Crystal & Space group & Case & Functional & Remark & Result \\
\hline
Ba2CaFeO4 & Pmmm & - & PBEsol & - & D(E) averaged from about 0.2 eV below to about 0.2 eV above EF 0.274 states/eV per atom; spin polarization ratio near the Fermi energy -22.56 %; max. atomic spin moment ms 2.912 Bohr magnetons \\
NiGe & P213, cubic & - & PBE & - & D(E) averaged from about 0.2 eV below to about 0.2 eV above EF 0.387 states/eV per atom \\
NaCl-type LaSb & - & at a pressure of 1 GPa & TPSS & doubtful & D(E) averaged from about 0.2 eV below to about 0.2 eV above EF 0.144 states/eV per atom \\
Pb3Sn & P-4m2, tetragonal & - & SCAN & - & D(E) averaged from about 0.2 eV below to about 0.2 eV above EF 0.232 states/eV per atom \\
rocksalt YSe & - & - & SCAN & - & D(E) averaged from about 0.2 eV below to about 0.2 eV above EF 0.483 states/eV per atom; average Fermi velocity 8.775 10⁵ m/s \\
In2NSb & P-4m2, tetragonal & - & LDA & doubtful & D(E) averaged from about 0.2 eV below to about 0.2 eV above EF 0.417 states/eV per atom \\
TaSbBr & P3m1 & - & r2SCAN & doubtful & D(E) averaged from about 0.2 eV below to about 0.2 eV above EF 0.440 states/eV per atom \\
gamma-Nb4N3 & I4/mmm, tetragonal & +1.5% equibiaxial strain in (110), other strain components zero & PW91 & - & D(E) averaged from about 0.2 eV below to about 0.2 eV above EF 0.429 states/eV per atom \\
Y4Te2Se & R-3m & - & r2SCAN & - & D(E) averaged from about 0.2 eV below to about 0.2 eV above EF 0.842 states/eV per atom \\
TiMoSi4 & Amm2 & +1.6% uniaxial strain along [100] & PBEsol & - & D(E) averaged from about 0.2 eV below to about 0.2 eV above EF 0.653 states/eV per atom; strain-induced change in total energy 0.816 meV/atom; uniaxial stress σ (positive in tension) 0.689 GPa \\
PbPd2O3 & Cmmm & - & LDA+U & - & D(E) averaged from about 0.2 eV below to about 0.2 eV above EF 0.676 states/eV per atom \\
WTiZrSi6 & P2, monoclinic & biaxial ε∥ = -0.75%, (001) plane & LAK & - & D(E) averaged from about 0.2 eV below to about 0.2 eV above EF 0.224 states/eV per atom \\
PdTe2 & P-3m1, trigonal & under +1.12% shear between [1-100] and [0001] & PBEsol & - & D(E) averaged from about 0.2 eV below to about 0.2 eV above EF 0.489 states/eV per atom; strain-induced change in total energy 0.127 meV/atom; shear stress τ 0.232 GPa \\
ZrC & Fm-3m, cubic & in the unit cell of TiC & optB88-vdW & - & D(E) averaged from about 0.2 eV below to about 0.2 eV above EF 0.125 states/eV per atom \\
LiY6Al & P-6m2, hexagonal & - & PBE & - & D(E) averaged from about 0.2 eV below to about 0.2 eV above EF 1.374 states/eV per atom; shear modulus (VRH average) 20.83 GPa; Young's modulus E in the Hill approximation 53.20 GPa; C11 67.70 GPa; C12 32.30 GPa; C13 22.20 GPa \\
GaRhLi2 & F-43m, cubic & - & r2SCAN+rVV10 & - & D(E) averaged from about 0.2 eV below to about 0.2 eV above EF 0.310 states/eV per atom; average Fermi velocity 8.250 10⁵ m/s \\
NiPdPtFe & P2/m, monoclinic & uniaxial strain ε = +3% along [100] & PBE & - & D(E) averaged from about 0.2 eV below to about 0.2 eV above EF 1.108 states/eV per atom; average Fermi velocity 2.903 10⁵ m/s; spin polarization ratio near the Fermi energy -65.70 %; max. atomic spin moment ms 3.167 Bohr magnetons; strain-induced change in total energy 8.367 meV/atom; uniaxial stress σ (positive in tension) 6.375 GPa \\
SnZn2Cd & F-43m, cubic & - & LDA & doubtful & D(E) averaged from about 0.2 eV below to about 0.2 eV above EF 0.346 states/eV per atom \\
AlInNi2 & P4/mmm, tetragonal & - & PBE & - & D(E) averaged from about 0.2 eV below to about 0.2 eV above EF 0.447 states/eV per atom; average Fermi velocity 6.950 10⁵ m/s \\
Al4CoRhFe2 & P4/mmm, tetragonal & - & PBE & doubtful & D(E) averaged from about 0.2 eV below to about 0.2 eV above EF 0.665 states/eV per atom \\
Ti4HfC2N3 & R3m, rhombohedral & biaxial ε∥ = +0.5%, (0001) plane & vdW-DF2 & - & D(E) averaged from about 0.2 eV below to about 0.2 eV above EF 0.306 states/eV per atom \\
Ni3PdGe2Si2 & Pm, monoclinic & - & PBEsol & - & D(E) averaged from about 0.2 eV below to about 0.2 eV above EF 0.339 states/eV per atom \\
Ru3Al4 & Cm & on the lattice of Co3Al4 & PBEsol & - & D(E) averaged from about 0.2 eV below to about 0.2 eV above EF 0.499 states/eV per atom \\
AlIn2N2As & P3m1, trigonal & - & WC & - & D(E) averaged from about 0.2 eV below to about 0.2 eV above EF 0.252 states/eV per atom \\
ScBN2 & P-6m2, hexagonal & in the unit cell of AlBN2 & rev-vdW-DF2 & doubtful & D(E) averaged from about 0.2 eV below to about 0.2 eV above EF 0.107 states/eV per atom \\
TiGe & P63/mmc, hexagonal & initial structure: wurtzite & LDA & - & D(E) averaged from about 0.2 eV below to about 0.2 eV above EF 0.260 states/eV per atom; average Fermi velocity 3.321 10⁵ m/s; total energy with respect to the P63/mmc structure 0.01 meV/atom \\
CoRh & P-6m2, hexagonal & - & PBE & - & D(E) averaged from about 0.2 eV below to about 0.2 eV above EF 1.072 states/eV per atom; average Fermi velocity 3.674 10⁵ m/s; spin polarization ratio near the Fermi energy -16.93 %; max. atomic spin moment ms 1.965 Bohr magnetons \\
AlFeLa2O6 & P4/mmm, tetragonal & - & vdW-DF-cx & - & D(E) averaged from about 0.2 eV below to about 0.2 eV above EF 0.321 states/eV per atom; max. atomic spin moment ms 1.106 Bohr magnetons \\
ScP2S4I & P4/mmm, tetragonal & at a pressure of 6 GPa & PBEsol+SOC & - & D(E) averaged from about 0.2 eV below to about 0.2 eV above EF 0.268 states/eV per atom \\
SbGa4As5 & Cm, monoclinic & - & PBEsol & - & D(E) averaged from about 0.2 eV below to about 0.2 eV above EF 0.115 states/eV per atom \\
AlMn3 & I4/mmm, tetragonal & biaxial ε∥ = +1%, (001) plane & optB86b-vdW & - & D(E) averaged from about 0.2 eV below to about 0.2 eV above EF 0.985 states/eV per atom; average Fermi velocity 2.480 10⁵ m/s; spin polarization ratio near the Fermi energy -50.10 %; max. atomic spin moment ms 2.500 Bohr magnetons; strain-induced change in total energy 0.786 meV/atom; average in-plane normal stress (+ tensile, − compressive) 1.109 GPa \\
NiRuFe2 & P2/m, monoclinic & - & SCAN & - & D(E) averaged from about 0.2 eV below to about 0.2 eV above EF 0.921 states/eV per atom; average Fermi velocity 2.961 10⁵ m/s; spin polarization ratio near the Fermi energy -23.57 %; max. atomic spin moment ms 2.925 Bohr magnetons \\